Calculated properties

[r2SCAN] NbWSi (#189), at the lattice parameters of NbMnSi: average DOS within approximately ±0.2 eV of the Fermi level = 0.351 states/eV per atom
[WC] FeCo2Pt3Ni2 (P4mm): average DOS within approximately ±0.2 eV of the Fermi level = 1.218 states/eV per atom, DOS spin polarization near EF = -58.54 %, largest single-site spin moment (m_max) = 2.815 Bohr magnetons
[PBE] ZrTaCo6Al4 (#25): net magnetization = 0.25 μ_B/atom
[PBEsol] ScInAlN3 (P3m1): elastic tensor component C33 = 438.9 GPa, elastic tensor component C44 = 112.3 GPa, Poisson's ratio νH in the Hill approximation = 0.251, vL (polycrystal) = 8.042 km s⁻¹, polycrystalline transverse sound velocity = 4.637 km s⁻¹, θD from elastic constants = 695.4 K
[PBE] double perovskite Ba2CaIrO6, +0.8% strain applied along the [001] axis (remark: not the ground state; doubtful): net magnetization = 0.29 μ_B/atom
[PBE] Y3AlN4 (#166): mean atomic volume = 13.2 Å³ per atom
[HSE06@PBE] orthorhombic tridymite (SiO2) (#20), +2.4% strain along the [100] axis, no transverse cell relaxation: calculated energy gap = 7.29 eV; vs observed: unstrained SiO2 (phase not stated): band gap 9.0 eV (300 K)
[PBE] Al2PAs (#160): electron effective mass = 0.33 m_e